Crystal & Space group & Theory & Remark & Formation energy per atom [eV atom⁻¹] \\
\hline
NaAlP2S6 & #5 & r²SCAN+D3(BJ) & - & -0.83 \\
Ru2Al2Ge & #164 & RPA@PBEsol & doubtful: it includes the strain energy of another functional's geometry & -0.36 \\
Ba2SeF2 & I4/mmm & HSE06 & - & -3.31 \\
Ti2TaGeSi5 & C2 & PET-MAD-S 1.6 (machine-learned potential) & - & -0.46 \\
TiCu2Sn & P4/mmm & r²SCAN & - & -0.12 \\
La5YSc2O12 & P1 & r²SCAN & - & -3.74 \\
half-Heusler HfRhSb & - & RPA@r²SCAN & - & -1.01 \\
NiAu3 & #123 & MACE-MPA-0 (machine-learned potential) & - & 0.05 \\
TiRuV2N4 & #156 & PBEsol & - & -0.89 \\
NaBeSb & #187 & HSE06 & - & -0.24 \\
Mg2CdSc6Hg3 & #65 & PBEsol & - & -0.35 \\
WIn2AsO8 & #65 & r²SCAN & - & -1.77 \\